tetragonal Mo5N5Na2O4 (P4/mmm) | PBE | shear modulus G 90 GPa | Young's modulus E 234 GPa